Calculated properties

At the TASK level, S-on-O substitution near the interface between an amorphous HfO₂ overlayer and a WS₂ monolayer (site in the amorphous HfO₂ film, 1.3 Å off interface 1, CN = 3 (Hf)) (remark: one site in one model; shallow levels aren't counted; includes a wider rearrangement of the stack) shows an equilibrium charge state at EF = E_VBM of monolayer WS₂ of 2 e and an energetically favored charge state for a Fermi energy at the bottom of the conduction band of single-layer WS₂ of 0.00 e.